HSE06 gives the H–Cd complex (H_i–Cd_Ga) in GaP (charge -1, spin 1/2, about C3v symmetry, nucleus: Ga with 4 P at 2.35 to 2.37 Å and 1 H at 2.57 Å, 2.57 Å from the atom with the most spin, mean of 3 alike) (remark: this charge is never the stable one; the isotropic part lacks core polarization) an isotropic hyperfine parameter a(⁶⁹Ga) of 482 MHz and a b(⁶⁹Ga) (axial hf term, A∥ = a + 2b) of 10.1 MHz.